Within PBEsol, pyrite-type OsSe<sub>2</sub> is found to have a formation energy of -0.25 eV per atom. In experiments on it, the formation enthalpy is -120.1 kJ/mol (298.15 K).
Within r2SCAN, CaPd<sub>2</sub>As<sub>2</sub> [No. 139] is found to have a formation energy of -0.81 eV per atom.
Ba<sub>2</sub>N [No. 166] was studied in AM05 (remark: doubtful: it includes the strain energy of another functional's geometry), where its formation energy equals -0.61 eV per atom.
Within PBE, ordered W<sub>0.5</sub>Mo<sub>0.5</sub>Si<sub>2</sub> [No. 65] (remark: doubtful: it includes the strain energy of another functional's geometry) is found to have a formation energy of -0.41 eV per atom.
Within revPBE, CoPdNi [No. 156] (remark: doubtful: it includes the strain energy of another functional's geometry) is found to have a formation energy of 0.10 eV per atom.
Within PBE, ordered In<sub>0.5</sub>Ga<sub>0.25</sub>Al<sub>0.25</sub>As [No. 8] is found to have a formation energy of -0.30 eV per atom.
Within r2SCAN+D3(BJ)-ATM, MgZnSnO<sub>4</sub> [No. 74] is found to have a formation energy of -2.08 eV per atom.
ordered Zr<sub>0.2</sub>Ti<sub>0.8</sub>N [No. 71] was studied in PBEsol, where its formation energy equals -1.91 eV per atom.
TaWMoAs<sub>2</sub>P [No. 8] was studied in SevenNet-l3i5 (machine-learned potential), where its formation energy equals -0.37 eV per atom.
Within MACE-MPA-0 (machine-learned potential), Pb<sub>3</sub>SnTe<sub>2</sub>S<sub>2</sub> [No. 123] is found to have a formation energy of -0.38 eV per atom.
Within r2SCAN, ordered PbSi<sub>0.5</sub>Ge<sub>0.5</sub>O<sub>3</sub> [No. 8] (remark: doubtful: it includes the strain energy of another functional's geometry) is found to have a formation energy of -1.64 eV per atom.
In4S5Se [C2] was studied in SevenNet-l3i5 (machine-learned potential), where its formation energy equals -0.50 eV per atom.
Within MACE-MPA-0 (machine-learned potential), TlBiSe<sub>2</sub> [No. 166] is found to have a formation energy of -0.47 eV per atom.
MgSc<sub>4</sub>In<sub>2</sub>HfO<sub>12</sub> [No. 5] was studied in LDA (remark: doubtful: it includes the strain energy of another functional's geometry), where its formation energy equals -3.09 eV per atom.
LiSc [No. 123] was studied in AM05, where its formation energy equals 0.27 eV per atom.
ordered In<sub>0.875</sub>Al<sub>0.125</sub>P<sub>0.25</sub>As<sub>0.75</sub> [No. 6] was studied in PBE, where its formation energy equals -0.26 eV per atom.
Ga2TeSe [P-6m2] was studied in PBE+D3(BJ), where its formation energy equals -0.41 eV per atom.
ordered Mg<sub>0.5</sub>Zn<sub>0.5</sub>Al<sub>2</sub>O<sub>4</sub> [No. 216] was studied in MACE-MPA-0 (machine-learned potential), where its formation energy equals -2.96 eV per atom.
GaAlNSb [No. 17] was studied in PBEsol, where its formation energy equals -0.11 eV per atom.
Within LDA, ordered Hf<sub>0.5</sub>Ti<sub>0.5</sub>Ge [No. 38] (remark: doubtful: it includes the strain energy of another functional's geometry) is found to have a formation energy of -0.52 eV per atom.
Within PBE, Al2B3N5 [C2] (remark: doubtful: it includes the strain energy of another functional's geometry) is found to have a formation energy of -1.04 eV per atom.
Within r2SCAN, CoAgCu [No. 156] (remark: not the ground state; doubtful: it includes the strain energy of another functional's geometry) is found to have a formation energy of 0.29 eV per atom.
ordered In<sub>0.75</sub>Ga<sub>0.25</sub>Se [No. 121] was studied in PBEsol, where its formation energy equals -0.44 eV per atom.
Within LDA, NiCuAl<sub>2</sub> [No. 123] (remark: doubtful: it includes the strain energy of another functional's geometry) is found to have a formation energy of -0.48 eV per atom.